Simulation summary

According to r²SCAN, an O atom (bonded to 1 In and 2 Ga; 2.54 Å from the defect) at an O vacancy holding one H (charge -1; as H on metal; the missing O was bonded to 1 In and 3 Ga; nearest metals Ga at 1.8 Å, Ga at 2.0 Å, In at 2.5 Å, Ga at 2.5 Å and Ga at 3.1 Å) in non-crystalline In–Ga–Zn oxide with [In]:[Ga]:[Zn] = 1:4:1 (remark: such values missed their lab check; a learned potential made the glass; metals trap two of the electrons, and in HSE06 such forms are almost never as stable as charge +1) has an oxygen-17 quadrupolar coupling C_Q of 5.80 MHz and a quadrupole asymmetry parameter η of 0.29.

At the r²SCAN level, an O atom (bonded to 2 In and 1 Zn at 1.92 to 2.09 Å) in amorphous In-Zn oxide (In:Zn = 5:1) (defect-free, quenched sample 6) (remark: such values missed their lab check; a learned potential made the glass) shows an oxygen-17 quadrupolar coupling C_Q of 4.67 MHz and a quadrupole asymmetry parameter η of 0.22.

According to HSE06 on r²SCAN geometries, an O atom (bonded to 2 Ga and 2 Zn; 2.73 Å from the defect) at an O vacancy (charge +2; the missing O was bonded to 3 Ga; nearest metals Ga at 2.7 Å, Ga at 2.7 Å, Ga at 3.3 Å, Zn at 3.3 Å and Ga at 3.3 Å) in amorphous ternary oxide containing gallium and zinc in a mole ratio of 2 to 1 (remark: such values missed their lab check; a learned potential made the glass) has an oxygen-17 quadrupolar coupling C_Q of -4.85 MHz.

At the HSE06 on r²SCAN geometries level, an O atom (bonded to 3 Ga at 1.83 to 2.00 Å) (the lower in coupling of 2 such) in a-Ga<sub>2</sub>O<sub>3</sub> (non-defective cell, melt-quench realization 7) (remark: such values missed their lab check; a learned potential made the glass; the sign means little, as η is near 1) shows an oxygen-17 quadrupolar coupling C_Q of 4.35 MHz.

At the HSE06 on r²SCAN geometries level, an O atom (bonded to 3 Ga at 1.87 to 2.07 Å) in amorphous ternary oxide containing gallium and zinc in a mole ratio of 5 to 1 (non-defective cell, melt-quench realization 6) (remark: such values missed their lab check; a learned potential made the glass) shows an oxygen-17 quadrupolar coupling C_Q of 4.02 MHz.

At the LAK on r²SCAN geometries level, an O atom (bonded to 1 In and 2 Ga; 3.74 Å from the defect) at an O vacancy holding two H (charge 0; as two H on metals; the missing O was bonded to 2 In and 2 Ga; nearest metals Ga at 2.2 Å, In at 2.3 Å, In at 2.4 Å, Ga at 2.5 Å and In at 3.4 Å) in non-crystalline In–Ga–Zn oxide with [In]:[Ga]:[Zn] = 2:3:1 (remark: such values missed their lab check; a learned potential made the glass) shows an oxygen-17 quadrupolar coupling C_Q of 5.29 MHz.

At the HSE06 on r²SCAN geometries level, an O atom (bonded to 2 In and 1 Ga; 3.44 Å from the defect) at an O vacancy holding one H (charge +1; as H on metal; the missing O was bonded to 2 In, 1 Ga and 1 Zn; nearest metals In at 2.0 Å, In at 2.1 Å, Ga at 2.7 Å, Zn at 2.9 Å and Zn at 3.0 Å) in non-crystalline In–Ga–Zn oxide with [In]:[Ga]:[Zn] = 3:2:1 (remark: such values missed their lab check; a learned potential made the glass) shows an oxygen-17 quadrupolar coupling C_Q of 4.30 MHz.

At the r²SCAN level, an O atom (bonded to 1 Ga and 2 Zn; 3.52 Å from the defect) at interstitial H (charge +1; as a hydroxyl; nearest metals Ga at 2.4 Å, Zn at 2.7 Å, Ga at 2.8 Å, Zn at 2.8 Å and Ga at 3.4 Å) in amorphous ternary oxide containing gallium and zinc in a mole ratio of 1 to 1 (remark: such values missed their lab check; a learned potential made the glass; the sign means little, as η is near 1) shows an oxygen-17 quadrupolar coupling C_Q of 3.83 MHz and a quadrupole asymmetry parameter η of 0.93.

At the HSE06 on r²SCAN geometries level, an O atom (bonded to 1 In and 2 Ga; 3.93 Å from the defect) at an O vacancy (charge 0; the missing O was bonded to 1 In and 2 Ga; nearest metals Ga at 1.4 Å, In at 2.0 Å, Ga at 2.7 Å, Ga at 2.9 Å and Ga at 3.3 Å) in amorphous ternary oxide containing indium and gallium in a mole ratio of 1 to 5 (remark: such values missed their lab check; a learned potential made the glass) shows an oxygen-17 quadrupolar coupling C_Q of 5.98 MHz.

At the r²SCAN level, an O atom (bonded to 1 In and 2 Ga at 1.85 to 2.27 Å) in amorphous In-Ga oxide (In:Ga = 1:2) (defect-free, quenched sample 6) (remark: such values missed their lab check; a learned potential made the glass) shows an oxygen-17 quadrupolar coupling C_Q of 5.13 MHz and a quadrupole asymmetry parameter η of 0.51.

At the r²SCAN level, an O atom (bonded to 3 In and 1 Ga; 2.49 Å from the defect) at an O vacancy with one H 4.3 Å away (charge -1; as H on metal; the missing O was bonded to 2 In and 1 Ga; the metals nearest to the vacant site are In at 1.8 Å, In at 2.0 Å, In at 2.2 Å, In at 2.3 Å and In at 3.8 Å) in amorphous In-Ga oxide (In:Ga = 2:1) (remark: such values missed their lab check; a learned potential made the glass; it may ionize in a larger cell; metals trap two of the electrons, and in HSE06 such forms are almost never as stable as charge +1; the sign means little, as η is near 1) shows an oxygen-17 quadrupolar coupling C_Q of 0.97 MHz and a quadrupole asymmetry parameter η of 0.92.

According to r²SCAN, an O atom (bonded to 4 Zn; 3.06 Å from the defect) at an O vacancy holding one H (charge +1; as H on metal; the missing O was bonded to 4 Zn; nearest metals Zn at 1.8 Å, Zn at 1.8 Å, Zn at 2.0 Å, Zn at 2.4 Å and Zn at 3.1 Å) in amorphous ternary oxide containing indium and zinc in a mole ratio of 1 to 2 (remark: such values missed their lab check; a learned potential made the glass) has an oxygen-17 quadrupolar coupling C_Q of -2.59 MHz and a quadrupole asymmetry parameter η of 0.39.